Formula	Space group	System	Method	Remark	Hole mass (harmonic mean over directions) [m_e]
monoclinic HfZrS4	P2/m	+1% biaxial strain parallel to (100)	r²SCAN+rVV10	-	0.669
rhombohedral InGaO3	R32	+0.5% biaxial strain parallel to (0001)	DFT (PBEsol)	doubtful	2.333
monoclinic GeSi2O6	C2	uniaxially strained by +2.4% along [100]	r2SCAN meta-GGA	doubtful	3.168
ZrNb2Si3O12	P1	-	DFT (PBEsol)	-	2.911